PBEsol+SOC predicts that AuBrClCs4I (space group P2/m) has a theoretical band gap Eg of 3.3 eV. MS-B86bl gives CdBeSSe (space group P3m1) a hole conductivity effective mass (directional harmonic mean) of 0.536 m_e. r²SCAN+rVV10 predicts that Al2PdPt (space group P4/mmm) (fixed Mg2PtPd cell) has a theoretical band gap Eg of 0.0 eV. BEEF-vdW predicts that Ag3LaSi (space group I4mm) has a near-Fermi-level density of states (DOS, window half-width ≈ 0.2 eV) of 0.644 states/eV per atom. MS-PBEl predicts that Cu2MgSe4Sn (space group P-42m) has a ΔEf of -0.5 eV atom⁻¹. optB88-vdW predicts that WC-type niobium nitride (applied [11-20]–[0001] shear of +3.6%) has a near-Fermi-level density of states (DOS, window half-width ≈ 0.2 eV) of 0.133 states/eV per atom, a strain energy per atom of 9.323 meV atom⁻¹ and a shear stress component of 7.438 GPa. r²SCAN gives Ti6PdPb (space group Pm-3) a cell volume per atom of 17 Å³ per atom. MACE-MPA-0 (machine-learned potential) predicts that full-Heusler Co2FeSi (uniaxial strain ε = -2.4% along [001]) has a strain energy per atom of 2.216 meV atom⁻¹ and a uniaxial stress (+ tensile, − compressive) of -2.888 GPa. r²SCAN predicts that FrLiCuPo2 (space group I-4m2) has a cell volume per atom of 33 Å³ per atom. GGA-PBEsol gives CsCu2Na4RbS4 (space group Cmmm) an average electron effective mass of 0.36 m_e. LDA gives AlAsGaSb (space group Pmm2) a cell volume per atom of 25 Å³ per atom. GW (G₀W₀@HSE06) gives F6Mg2Sr (space group P-31m) a theoretical lowest direct band-gap energy E_dir of 12.03 eV. HISS gives HfN2Ti2 (space group Immm) (P = 2.5 GPa) a theoretical band gap Eg of 0.0 eV. MACE-MPA-0 (machine-learned potential) predicts that Al2As2GaSb (space group Pm) (remark: without LO-TO splitting) has a maximum zone-center phonon frequency (no LO-TO splitting) of 329 1/cm. GGA-PBEsol predicts that CuNbPt2 (space group P4/mmm) has a ΔEf of -0.3 eV atom⁻¹. WC predicts that Mg2Se5Zn3 (space group I-4m2) has a ΔEf of -0.9 eV atom⁻¹. r²SCAN predicts that Ti3HfCu2 (space group P4/mmm) (on the lattice of Sc3HfCu2) has a net magnetic moment μ of 0.4 μB per atom. GGA-PBEsol predicts that AlB2GaN4 (space group Amm2) (remark: without LO-TO splitting) has a maximum zone-center phonon frequency (no LO-TO splitting) of 938 1/cm. rVV10 gives SSeSn2Te2 (space group P3m1) ((0001) plane strained biaxially by +1%) (remark: doubtful: it relaxed to a cell whose proportions differ from the given one's by over 8%) a lowest Γ-point phonon frequency excluding acoustic modes (imaginary reported as negative) of 18.86 1/cm. LDA predicts that AsB4PSb2 (space group R3m) has a cell volume per atom of 15 Å³ per atom. GGA-PBEsol predicts that Pd4PtAg4 (space group I4/mmm) has a near-Fermi-level density of states (DOS, window half-width ≈ 0.4 eV) of 0.684 states/eV per atom, a modulus of rigidity (Hill average) of 56.19 GPa, a Young's modulus E in the Hill approximation of 151.9 GPa, an elastic stiffness constant C11 of 252.2 GPa, an elastic stiffness constant C12 of 104.7 GPa and an elastic stiffness constant C13 of 151.6 GPa. PET-OMAD-S (machine-learned potential) predicts that HfNiP (space group P-6m2) ((0001) plane strained biaxially by -1.2%) has a strain energy per atom of 5.619 meV atom⁻¹ and a mean in-plane normal stress in the tension-positive convention of -5.323 GPa. LDA predicts that IrNiSc2 (space group Cmmm) has a theoretical band gap Eg of 0.0 eV. GGA-PBEsol gives Ni3Ru (space group I4/mmm) a bulk modulus B of 264 GPa.